(101) tetragonal Zr4ZnGa surface (P4/mcc), 4.1 Å film by r²SCAN -> average distance from each atom to its closest neighbor 2.774 Å, separation of the film's two opposite outermost atomic planes 2.578 Å, shortest nearest-neighbor distance 2.670 Å